First-principles data

When CoRh (space group P4/nmm, No. 129) ((2+2) SL) is calculated with PBE, the N(E) within ~0.4 eV of E_F is 1.466 states/eV per atom, the spin polarization around the Fermi energy is -16.93 % and the maximum site-projected spin moment is 1.707 μ_B. We ran r2SCAN+D3(BJ) on an ultrathin sheet of ordered In0.5Ga0.5S (bilayer, one layer rotated by 180°, S directly above S) (remark: doubtful) and found that its electron affinity is 4.78 eV. When Ag2YInTe4 (space group I-4, No. 82) ((1+1) SL) is calculated with PET-OMat-S (machine-learned potential), the E_form is -0.52 eV/atom. We ran PBE+D3(BJ) on an ultrathin sheet of ScBiSe2Te and found that its calculated bandgap is 0.77 eV. When a sheet of VTe2 (two layers, turned 180°, Te over Te) is calculated with PBE+D3(BJ), the a-axis length is 3.509 Å, the mean nearest-neighbour distance is 2.678 Å, the thickness d from the bottommost to the topmost atom is 10.89 Å and the vertical separation of the two layer centers is 7.375 Å. When In3GaAl2As6 (space group P-4m2) is calculated with PBEsol, the hole conductivity effective mass (directional harmonic mean) is 0.070 m_e. When ordered AgGa0.5Al0.5Se2 (space group I-4, No. 82) is calculated with PBEsol, the hole conductivity effective mass (directional harmonic mean) is 0.217 m_e. When a sheet of BN is calculated with HSE06 (remark: doubtful: the step to a band edge, which was taken from another method's bands, may not hold here), the calculated bandgap is 5.64 eV.